r²SCAN run on CuCa in Cmcm finished: width of the hyperbolic frequency range = 0.00 eV, average interband contribution to Im(ε) in the 800–2500 nm range = 26
r2SCAN+rVV10 run on Rb2BaSn2Te4 in C2/m finished: theoretical spin-orbit-corrected direct band-gap energy = 0.79 eV
r²SCAN run on Cu₃Pd₄Ta in I4/mmm finished: worst-axis ρ0λ = 21.8 ×10⁻¹⁶ Ω m²
r²SCAN run on SnZn₃Pd₄Sr₂ in P4̄m2 finished: optical absorption per unit volume of a small spherical particle in water between 400 and 700 nm = 30 μm²/μm³, optical absorption per unit volume of a small spherical particle in water between 700 and 1350 nm = 4.5 μm²/μm³
r²SCAN run on HgCa₂ in Pnma finished: absorptive part of the interband relative permittivity at 0.5 eV = 58, absorptive part of the interband relative permittivity at 0.75 eV = 38, absorptive part of the interband relative permittivity at 1 eV = 26, absorptive part of the interband relative permittivity at 1.25 eV = 26, absorptive part of the interband relative permittivity at 1.5 eV = 19, absorptive part of the interband relative permittivity at 2 eV = 11
HSE06 run on W₂UNa₂O₁₀ in P1̄ finished: theoretical lowest direct bandgap = 4.13 eV, theoretical band gap in the presence of spin-orbit coupling = 3.83 eV, theoretical spin-orbit-corrected direct band-gap energy = 3.83 eV
r²SCAN run on Pt₅Sc in C2/m finished: real part of the relative permittivity at 633 nm = -2.8, Im(ε) at 633 nm = 24
r2SCAN+rVV10 run on NpPd₂Cs₂S₄ in C2/m finished: site-projected magnetic moment of Pd = -0.06 μ_B, site-projected magnetic moment of Np = 3.02 μ_B
r²SCAN run on Ga₂IrLa₆ in Amm2 finished: absorptive part of the interband relative permittivity at 3 eV = 12, absorptive part of the interband relative permittivity at 5 eV = 6.7
r²SCAN run on HfNi4Ga3 in P4/mmm finished: EFG Vzz (Hf) = -5.34 ×10²¹ V/m², Hf quadrupolar asymmetry parameter ηQ = 0.00, magnitude of the Hf quadrupole coupling constant = 435 MHz, highest-frequency Hf NQR line = 93.2 MHz, EFG Vzz (Ni) = 0.87 ×10²¹ V/m², Ni quadrupolar asymmetry parameter ηQ = 0.62
r²SCAN run on Y₂OC₂N₄ in C2/c finished: C46 = 7.2 GPa
r²SCAN run on InAu₂Ca₆ in Immm finished: magnetic moment = 0.01 Bohr magnetons per atom